- LaYAl2O6 in I-42m, +2.4% biaxial strain in the (001) plane: DFT-PBEsol strain energy per atom 11.78 meV per atom, average of the two in-plane principal stresses (tension taken as positive) 7.484 GPa
- tetragonal In$_{4}$CuAg in #97, -1% (110) biaxial strain: SevenNet-l3i5 (machine-learned potential) strain energy per atom 0.601 meV per atom, average of the two in-plane principal stresses (tension taken as positive) -0.459 GPa